Simulation summary

We ran HSE06 on r2SCAN geometries on a Ga atom (bonded to 4 O; 3.16 Å from the defect) at an O vacancy holding one H (charge +1; as H on metal; the missing O was bonded to 2 Ga and 1 Zn; nearest metals Ga at 1.8 Å, Zn at 2.1 Å, Ga at 2.7 Å, Ga at 3.6 Å and Ga at 3.6 Å) in a-GaZnO (Ga:Zn = 2:1) (remark: such values missed their lab check; a learned potential made the glass; the sign means little, as η is near 1) and found that its C_Q(⁷¹Ga) is -18.3 MHz.
We ran LAK on r2SCAN geometries on a Ga atom (bonded to 5 O; 3.31 Å from the defect) at interstitial H (charge +1; as a hydroxyl; nearest metals Ga at 2.3 Å, Zn at 2.4 Å, Zn at 2.8 Å, Ga at 3.0 Å and Ga at 3.3 Å) in a-GaZnO (Ga:Zn = 5:1) (remark: such values missed their lab check; a learned potential made the glass) and found that its C_Q(⁷¹Ga) is 20.0 MHz.
When a Ga atom (bonded to 4 O at 1.83 to 1.89 Å) (the lower in coupling of 2 such) in amorphous phase of In-Ga-Zn-O with 1:4:1 cation stoichiometry (pristine structure from quench run 3) is calculated with HSE06 on r2SCAN geometries (remark: such values missed their lab check; a learned potential made the glass), the C_Q(⁷¹Ga) is -19.2 MHz.
When a Ga atom (bonded to 4 O; 3.80 Å from the defect) at interstitial H (charge -1; as a hydroxyl; nearest metals Ga at 2.5 Å, Ga at 2.5 Å, Ga at 2.7 Å, Ga at 3.2 Å and Ga at 3.2 Å) in amorphous Ga2O3 is calculated with r²SCAN (remark: such values missed their lab check; a learned potential made the glass; metals trap two of the electrons), the C_Q(⁷¹Ga) is 16.3 MHz and the quadrupolar asymmetry parameter η$_{Q}$ is 0.43.
When a Ga atom (bonded to 4 O at 1.82 to 1.87 Å) (the 3rd highest in coupling of 3 such) in amorphous In-Ga oxide (In:Ga = 1:5) (defect-free, quenched sample 4) is calculated with r²SCAN (remark: such values missed their lab check; a learned potential made the glass; the sign means little, as η is near 1), the C_Q(⁷¹Ga) is -12.3 MHz and the quadrupolar asymmetry parameter η$_{Q}$ is 0.92.